crystal	space group	system	method	remark	result
MoC	P-6m2	calcium impurity atoms dissolved, rich limits set by the pure elements or spontaneous vacancies, ignoring other compounds	RPBE on r2SCAN geometries	the same calculation in r2SCAN missed its lab check; this route is in doubt	equilibrium activation energy for diffusion by the Mo vacancy mechanism, relative to its most stable site (Mo-rich limit) 7.82 eV; equilibrium activation energy for diffusion by the Mo vacancy mechanism, relative to its most stable site (C-rich limit) 7.46 eV
Mo3Si	Pm-3n	zirconium impurity atoms dissolved, rich limits set by the pure elements or spontaneous vacancies, ignoring other compounds	RPBE on r2SCAN geometries	the same calculation in r2SCAN missed its lab check	equilibrium activation energy for diffusion by the Mo vacancy mechanism, relative to its most stable site (Mo-rich limit) 4.83 eV; equilibrium activation energy for diffusion by the Mo vacancy mechanism, relative to its most stable site (Si-rich limit) 4.42 eV
Mo2C	Pbcn	gallium impurity atoms dissolved, rich limits set by the pure elements or spontaneous vacancies, ignoring other compounds	PBEsol on r2SCAN geometries	the same calculation in r2SCAN missed its lab check	equilibrium activation energy for diffusion by the Mo vacancy mechanism, relative to its most stable site (Mo-rich limit) 5.48 eV; equilibrium activation energy for diffusion by the Mo vacancy mechanism, relative to its most stable site (C-rich limit) 5.17 eV